First-principles data

When In3Ga5Se5S3 in P3m1, no. 156 (-0.75% (0001) biaxial strain) is calculated with r2SCAN+D3(BJ), the lattice constant a is 3.763 Å, the lattice constant c is 32.52 Å, the density is 4.931 g/cm³, the mean distance to the nearest neighbour is 2.470 Å, the shortest distance from Se to its first shell of neighbours is 2.458 Å and the longest distance from Se to its first shell of neighbours is 2.587 Å.